the reaction N2H4* → 2 NH2* on Ir(211) precovered with 1.6 (Cp) per nm², 1.82 nm² cell by optB88-vdW//rev-vdW-DF2 (remark: the same calculation in rev-vdW-DF2 missed its lab check on clean surfaces' barriers; any barrier to entering the layer is left out) => E_a,app (from the gas-phase reactant) -1.41 eV
dissociation of adsorbed AlH₃(N(CH₃)₃) into adsorbed AlH₃ and adsorbed N(CH₃)₃ on Ru(0001) with 9.8 O nm⁻² preadsorbed, 1.02 nm² cell by rev-vdW-DF2 (remark: this method missed its lab check on clean surfaces' barriers; the barrier may be too high, as the path starts above the reactants' lowest state; any barrier to entering the layer is left out) => E_a,app (from the gas-phase reactant) -2.04 eV
(CH₃)₂NNH₂* dissociation into N(CH₃)₂* and NH₂* on Cl-precovered Rh(111) (6.0 Cl/nm²), 1.01 nm² cell by optB88-vdW//rev-vdW-DF2 (remark: the same calculation in rev-vdW-DF2 missed its lab check on clean surfaces' barriers; the layer rearranges into a higher form than its reference, and a lower one may exist; any barrier to entering the layer is left out) => E_a,app (from the gas-phase reactant) -0.95 eV
H abstraction from adsorbed AlH₃(N(CH₃)₃) to give adsorbed AlH₂(N(CH₃)₃) and adsorbed H on Mo(110) with 5.3 I nm⁻² preadsorbed, 1.12 nm² cell by RPBE//rev-vdW-DF2 => E_a,app (from the gas-phase reactant) -0.70 eV, transition-state energy relative to that on the clean surface, both referenced to the gas phase 1.81 eV
Si₃H₈* → SiH₃SiHSiH₃* + H* over Si-terminated TaSi₂(101̄2) in the presence of 3.9 N(CH₃)₂ per nm², 1.53 nm² cell by RPBE//rev-vdW-DF2 (remark: the saddle has no imaginary mode on a rigid slab; the layer rearranges into a higher form than its reference, and a lower one may exist; the saddle is mainly another motion than the bond's breaking) => E_a,app (from the gas-phase reactant) 2.26 eV
Si₂Cl₆ decomposition (Si₂Cl₆* → 2 SiCl₃*) on Si-terminated tetragonal MoSi₂(112) predosed with 4.8 Br per nm², 1.24 nm² cell by RPBE//rev-vdW-DF2 (remark: the surface itself rearranges; the layer rearranges into a higher form than its reference, and a lower one may exist; the barrier may be too low, as DFT didn't follow the whole path; DFT didn't follow the whole path) => E_a,app (from the gas-phase reactant) 4.96 eV
the reaction SiH3N(CH3)2* → N(CH3)2* + SiH3* on Co/Si-terminated CoSi(100) precovered with 3.2 Me-amd per nm², 1.56 nm² cell, Me-amd: N,N'-dimethylacetamidinate by r2SCAN+rVV10//rev-vdW-DF2 (remark: the same calculation in rev-vdW-DF2 missed its lab check on clean surfaces' barriers; the layer has a lower arrangement that the search missed; the energy of spin polarization is rev-vdW-DF2's; only an estimate, as no saddle converged; the slab's lower magnetic state isn't used) => E_a,app (from the gas-phase reactant) 1.22 eV
the reaction Ti(CH3)Cl3* → TiCl3* + CH3* on Al-terminated Al3Ti(110) precovered with 17.1 H per nm², 1.4 nm² cell by r2SCAN+rVV10//rev-vdW-DF2 (remark: the same calculation in rev-vdW-DF2 missed its lab check on clean surfaces' barriers; the saddle has no imaginary mode on a rigid slab; the layer rearranges into a higher form than its reference, and a lower one may exist; the search may have missed a lower arrangement of the layer; any barrier to entering the layer is left out) => E_a,app (from the gas-phase reactant) -1.04 eV
reaction Si₃H₈* → SiH₃SiH₂* + SiH₃* on Si-terminated Mo₃Si(110) precovered with 3.7 N(CH₃)₂ per nm², 1.35 nm² cell by r2SCAN+rVV10//rev-vdW-DF2 (remark: the same calculation in rev-vdW-DF2 missed its lab check on clean surfaces' barriers; the layer rearranges into a higher form than its reference, and a lower one may exist; the search may have missed a lower arrangement of the layer) => E_a,app (from the gas-phase reactant) -1.42 eV, transition-state energy relative to that on the clean surface, both referenced to the gas phase 0.36 eV
reaction Ru(tmm)(CO)3* → Ru(CH2C(CH)CH2)(CO)3* + H* on Al-terminated RuAl(100) precovered with 14.9 Al per nm², 1.61 nm² cell, tmm: trimethylenemethane by optB88-vdW//rev-vdW-DF2 (remark: the same calculation in rev-vdW-DF2 missed its lab check on clean surfaces' barriers; the surface itself rearranges; the layer is metastable; a lower path, on which other bonds change too, may exist) => E_a,app (from the gas-phase reactant) -0.30 eV
Ni(CH₂CHCH₂)₂(ads) → Ni(CH₂CHCH₂)(ads) + CH₂CHCH₂(ads) on NiSi(111) (Ni/Si termination, Ni precoverage 7.8 nm⁻²), 1.16 nm² cell by RPBE//rev-vdW-DF2 (remark: the barrier may be far too high, as the path may not begin at the reactant's lowest pose) => E_a,app (from the gas-phase reactant) -1.74 eV
I loss from adsorbed ScI₃ to give ScI₂* and I* on the Al/Sc termination of Al₃Sc(111) after preadsorption of 3.4 CH₃CH(CH₂)CH₃/nm², 1.16 nm² cell by rev-vdW-DF2 (remark: this method missed its lab check on clean surfaces' barriers; the barrier may be too high, as the path starts above the reactants' lowest state; the saddle has no imaginary mode on a rigid slab; the layer rearranges into a higher form than its reference, and a lower one may exist; any barrier to entering the layer is left out) => E_a,app (from the gas-phase reactant) -0.78 eV
Si₃H₈* → SiH₃SiHSiH₃* + H* over Si-terminated NbSi₂(101̄2) in the presence of 7.8 CH₃O per nm², 1.53 nm² cell by rev-vdW-DF2 (remark: this method missed its lab check on clean surfaces' barriers; the surface itself rearranges; the barrier may be too low, as DFT didn't follow the whole path) => E_a,app (from the gas-phase reactant) 1.60 eV
H₂* → 2 H* on Si-terminated CoSi₂(111) with 9.9 Cl atoms per nm² preadsorbed, 1.12 nm² cell by RPBE//rev-vdW-DF2 (remark: the layer has a lower arrangement that the search missed; the barrier may be too high, as the path starts above the reactants' lowest state; the surface itself rearranges; counts from the reactant's rearranged layer; the top may be too high, as its layer is in a higher form than the reactant's; may include a further rebuilding of the surface; DFT didn't follow the whole path) => E_a,app (from the gas-phase reactant) 2.07 eV
SiHCl₃* → SiCl₃* + H* over Si-terminated NiSi₂(111) in the presence of 7.8 CO per nm², 1.15 nm² cell by optB88-vdW//rev-vdW-DF2 (remark: the same calculation in rev-vdW-DF2 missed its lab check on clean surfaces' barriers; the layer has a lower arrangement that the search missed; counts from the reactant's rearranged layer; the top may be too high, as its layer is in a higher form than the reactant's; the layer is metastable; only an estimate, as no saddle converged) => E_a,app (from the gas-phase reactant) 1.59 eV
surface step W(CH₃)₆* → W(CH₃)₅* + CH₃* on Si-terminated tetragonal WSi₂(112) with a preadsorbed Si coverage of 14.5 nm⁻², 1.24 nm² cell by RPBE//rev-vdW-DF2 (remark: the search may have missed a lower arrangement of the layer) => E_a,app (from the gas-phase reactant) 0.93 eV
the reaction SiH3Cl* → SiH2Cl* + H* on Si-terminated PtSi(011) (axes b < a < c) precovered with 3.8 CH3 per nm², 1.58 nm² cell by optB88-vdW//rev-vdW-DF2 (remark: the same calculation in rev-vdW-DF2 missed its lab check on clean surfaces' barriers; any barrier to entering the layer is left out) => E_a,app (from the gas-phase reactant) -0.15 eV
reaction Ti(C6H6)2* → Ti(C6H6)* + C6H6* on Si-terminated C54-TiSi2(111) precovered with 1.7 C6H6 per nm², 1.82 nm² cell by r2SCAN+rVV10//rev-vdW-DF2 (remark: the same calculation in rev-vdW-DF2 missed its lab check on clean surfaces' barriers; the path may rise further; any barrier to entering the layer is left out; only an estimate, as no saddle converged) => E_a,app (from the gas-phase reactant) -0.48 eV
reaction SiCl₄* → SiCl₃* + Cl* on Ni-terminated δ-Ni₂Si(100) (b < a < c) with 22.9 Ni per nm² preadsorbed, 1.05 nm² cell by RPBE//rev-vdW-DF2 (remark: the saddle is mainly another motion than the bond's breaking; further bonds break past the saddle) => E_a,app (from the gas-phase reactant) 0.40 eV
the reaction SiH2I2* → SiHI2* + H* on Si-terminated IrSi(011) (axes b < a < c) precovered with 5.1 F per nm², 1.57 nm² cell by r2SCAN+rVV10//rev-vdW-DF2 (remark: the same calculation in rev-vdW-DF2 missed its lab check on clean surfaces' barriers; any barrier to entering the layer is left out; the saddle is mainly another motion than the bond's breaking) => E_a,app (from the gas-phase reactant) -0.92 eV